First-principles data

hydroxylated monoclinic HfO2 (-111) facet with 2.3 terminal OH and 2.3 μ-OH groups per nm², surface Hf atom (bonded to 6 O, and to N of the adsorbate; 1.5 Å below the adsorbate-free surface's top heavy atom) beside intact adsorbed SiH(NMe2)3, surface coverage 0.76 nm⁻² / r2SCAN+rVV10 / smallest bonded Hf–O distance 2.07 angstrom / distance from Hf to its farthest bonded O neighbor 2.22 angstrom / Hf–N bond length to the adsorbate 2.53 angstrom
reduced-density amorphous InGaZnO4 (ρ = 5.53 g cm⁻³), O atom (neighbours Ga at 1.83 Å (which has 4 O), Zn at 1.96 Å (4 O), In at 2.06 Å (5 O)), quenched, defect-free, sample ID 4, 1 eV broadening applied, energy calibrant: measured ZnO peak / r2SCAN with half a core hole (remark: not checked against measurements; a learned potential made the glass) / O K-edge XAS peak cross-section (1st of 4 peaks) 0.47 Mb / σ_abs at O K-edge peak 2 of 4 0.99 Mb / O K-edge XANES peak cross-section (peak 3 of 4) 0.84 Mb / O K-edge XAS intensity at the top of peak 4 of 4 (as a cross section) 0.73 Mb
OH-terminated α-cristobalite SiO2(101) with 4.9 OH nm⁻² as single silanols, reaction O-SiHMe2* + H → O-SiHMe(CH2)* + H2 (hydrogen abstraction by a radical; following O-H* + SiH2Me2 → O-SiHMe2* + H2; the grafted Si is bonded to one O of the surface), 1.63 nm² surface cell / rev-vdW-DF2//r2SCAN+rVV10 (remark: not checked against measurements; no other adsorption site was searched) / E_ads before reaction (negative = bound) -0.08 eV
Si2 adsorbed on the Al/Ni-terminated NiAl(110) surface / rev-vdW-DF2 / net Bader charge of the adsorbate -0.50 e / adsorption-induced work function change at a coverage of one adsorbate per 0.94 nm² 0.15 eV / largest harmonic frequency of the adsorbed species 293 cm-1
H_i in a-Ga-Zn-O (Ga:Zn = 1:5), simulation cell of 150 atoms, sample ID 1 / HISS (remark: a learned potential made the glass; not checked against measurements) / E_CBM − ε(+1/-1) for the lowest-energy site at each q (hydride only at q = -1) -0.08 eV / energy separation E_C − E_T for the +1/-1 transition between the lowest-energy sites of the two charge states -0.02 eV
acidic hydrolysis of SiH3-Cl with H3O⁺ in aqueous solution (Si–Cl bond scission), explicit solvation by 3 further H2O, 1 mol dm⁻³ etchant, by an associative mechanism / DLPNO-CCSD(T)/CBS//B3LYP-D4 plus ωB97M-V/SMD solvation (remark: this method missed its lab check; probably too high, as the hydronium must stay beside the bond) / activation free energy at 25 °C (largest rise from the reactants or any earlier minimum) 73.0 kJ mol⁻¹ / log10 of the per-bond transition state theory rate in s⁻¹ at 25 °C in 1 M etchant 0.0
trifluoroacetylacetone (enol) adsorbed on a free monolayer of MoS2, undissociated, 0.72 molecules/nm² / r2SCAN+rVV10 (remark: not checked against measurements) / adsorption energy (negative if bound) -0.55 eV
gaseous GeOF, name: fluorooxogermanium / PBE0-D3(BJ)//ωB97X-D3(BJ) (remark: not checked against measurements) / IP_vert 11.15 eV / adiabatic ionization potential 10.37 eV / EA (vertical) 2.97 eV / EA_ad 3.17 eV / VDE (anion) 3.36 eV
rutile TiO2 (space group P42/mnm), W on Ti's site, charge +1, spin 1/2, about D2h symmetry, nucleus: W with 6 O at 1.91 to 1.98 Å, part of the defect and with the most spin / r2SCAN on HSE06 geometries (remark: transition-metal guests' couplings missed their lab check; the orbital term is left out, and may be large; the isotropic part lacks core polarization; in a test radical the isotropic part was over 25% off the all-electron value) / ¹⁸³W anisotropic HFCC (A∥ − A_iso)/2 -20.7 MHz
NiAs-type IrSn (space group P63/mmc), r2SCAN structure / HSE06 / average Fermi velocity 10.9 ×10⁵ m/s
amorphous Al2O3 with 7.2 OH per nm², reaction CF3COOH → O2CCF3* + H*, 1.11 nm² cell, gas at 10 Pa / transition-state theory on rev-vdW-DF2//r2SCAN+rVV10 (remark: this method missed its lab check on sticking probabilities; one patch of a glass that a learned potential made; other bonds change too; the product can fall back, so it assumes a further step that takes 1 s; the product is barely a minimum; the slab has a lower form; with estimated vibrations) / log10(net TOF / s⁻¹) at 150 °C, without competing reactions -2.0 / log10(net TOF / s⁻¹) at 250 °C, without competing reactions -3.8 / log10(net TOF / s⁻¹) at 350 °C, without competing reactions -5.5 / log10(net TOF / s⁻¹) at 450 °C, without competing reactions -6.7
single gas-phase pair of neutral Se and Kr atoms, lowest-energy electronic state found / scalar-relativistic r2SCAN / highest occupied molecular orbital energy at a separation of 1.3 Å -4.39 eV / highest occupied molecular orbital energy at a separation of 1.4 Å -4.56 eV / highest occupied molecular orbital energy at a separation of 1.5 Å -4.72 eV / highest occupied molecular orbital energy at a separation of 1.6 Å -4.87 eV / highest occupied molecular orbital energy at a separation of 1.8 Å -5.10 eV / highest occupied molecular orbital energy at a separation of 2 Å -5.28 eV
bare Mo(110), reaction MoCl5 → MoCl5* (between the inhibitors) at a full inhibitor layer of butylamine (bound by BuNH2 → C4H10N* + ½ H2; 5.9 per nm²), less one molecule per cell,, 1.54 nm² cell / rev-vdW-DF2//r2SCAN+rVV10 (remark: not checked against measurements; the adsorbed precursor is ionized, so this holds only at about one per cell; the top may be a constrained point on the way into the layer) / E_a from the adsorbed state 0.76 eV
the reaction PF* → F* + P* on Al/Ir-terminated IrAl(110) / rev-vdW-DF2 (remark: the saddle has no imaginary mode on a rigid slab; the saddle is mainly another motion than the bond's breaking) / d_TS(F-P), breaking bond 3.17 angstrom / net Bader charge of the adsorbate at the transition state -0.98 e / zero-point energy contribution to the forward activation barrier -0.02 eV
polar orthorhombic (Pca21) Hf0.5Zr0.5O2 with Sc on 6.25% of the cation sites and compensating vacancies on 1.56% of the O sites, biaxially strained (+1%) (001) film, one Hf15Zr15Sc2O63 special quasi-random supercell, monodomain state, direction 1 the long axis and direction 3 the polar axis, with P measured from fluorite / LDA (remark: not checked against measurements) / 33 component of the piezoelectric stress tensor e -1.69 C/m² / 31 component of the piezoelectric stress tensor e -1.38 C/m² / 32 component of the piezoelectric stress tensor e -1.44 C/m² / 15 component of the piezoelectric stress tensor e -0.24 C/m² / 24 component of the piezoelectric stress tensor e 0.65 C/m²
4H-SiC, Sn_Si defect, 4H phase, 1×10^20 cm^-3 neutral defects on hexagonal Si sites, relaxation time approximation at 300 K / r2SCAN + T-matrix and Boltzmann transport (remark: this method missed its lab check) / vibrational frequency below which modes carry 50% of the phonon heat flux 2.6 THz / phonon MFP Λ at κ_cum/κ_L = 50% 950 nm